crystal, space group, method, remark, "E_mix (ref. Mg2ScCd and Al2ScCd, both I4/mmm) [meV atom⁻¹]"
Cd2Sc2Al3Mg, Immm, r2SCAN-L, doubtful: the cell and its end members may not have kept one structure, 13.78